Simulation summary

We ran r2SCAN+D3(BJ) on a Sb-for-Mg substitution in rubidium potassium magnesium chloride (RbKMgCl4) [No. 107] (sublattice concentration 1/5) and found that its net spin moment of the cell is 1 μB and its largest spin moment on one atom is 0.394 μB.
We ran r2SCAN+D3(BJ) on a neutral H vacancy (site 1 of 2) in BaH4O2Br2 [C2/c] (36-atom cell) and found that its net spin moment of the cell is 1 μB and its largest spin moment on one atom is 0.289 μB.
We ran GGA-PBEsol on Ca substituting for Ag in FrAg2CuSe2 [C2/m] (1 in 8) (remark: doubtful: the moment doesn't fit the electron count, so bands are partly filled on this k-mesh) and found that its net spin moment of the cell is 0.667 μB and its largest spin moment on one atom is 0.095 μB.
We ran PBEsol+SOC on an Ag-for-Ga substitution in zinc blende GaN (sublattice concentration 1/16) and found that its net spin moment of the cell is 1.994 μB, its largest spin moment on one atom is 0.386 μB and its largest orbital moment on one atom, in size is 0.051 μB.
We ran r2SCAN meta-GGA on neutral interstitial H in ScPbIO6 [No. 149] (periodic cell with 27 atoms) and found that its net spin moment of the cell is 1 μB and its largest spin moment on one atom is 0.173 μB.
We ran r2SCAN meta-GGA on an As-for-S substitution (site 1 of 2) in cesium nickel sulfide (Cs2Ni3S4) [No. 194] (sublattice concentration 1/16) and found that its net spin moment of the cell is 1 μB and its largest spin moment on one atom is 0.248 μB.
When a Bi-for-Mn substitution in rock salt MnN [No. 225] (sublattice concentration 1/16) is calculated with HSEsol (remark: not the ground state; doubtful), the net spin moment of the cell is 59.93 μB.
When a Bi-for-Mg substitution in magnesium fluoride (MgF2) [No. 60] (sublattice concentration 1/8) is calculated with AM05, the net spin moment of the cell is 0.999 μB and the largest spin moment on one atom is 0.547 μB.
When Ga substituting for In (site 1 of 2) in Sc4NiIn3 [P4/mmm] (1 in 12) is calculated with GGA-PBEsol (remark: doubtful), the net spin moment of the cell is 2.696 μB.
When a Ge-for-vanadium substitution in copper vanadium oxide (Cu3V2O8) [No. 2] (sublattice concentration 1/4) is calculated with Hartree-Fock, the net spin moment of the cell is 5 μB and the largest spin moment on one atom is 0.945 μB.
When a Ru-for-In substitution in In2Si2O7 [No. 12] (sublattice concentration 1/6) is calculated with r2SCAN+rVV10, the net spin moment of the cell is 1 μB and the largest spin moment on one atom is 0.715 μB.
We ran r2SCAN+D4 on an Ag-for-Ca substitution in ordered Sr0.75Ca0.25F2 [No. 139] (sublattice concentration 1/4) and found that its net spin moment of the cell is 1 μB and its largest spin moment on one atom is 0.586 μB.